PBEsol run on LiAlSn2O6 (R3), -1.2% equibiaxial strain in (0001) finished: electron effective mass = 0.31 mₑ
r2SCAN run on In4AlGaN6 (Cm) finished: electron effective mass = 0.10 mₑ
r2SCAN run on CaAl2SnO6 (R32), at 5 GPa finished: electron effective mass = 0.36 mₑ
LDA run on Pb2ZrSnO6 (P4mm) finished: electron effective mass = 0.34 mₑ